[SevenNet-l3i5 (machine-learned potential)] copper niobium vanadium oxide CuNbVO6 (space group P1): average volume per atom = 14.5 Å3/atom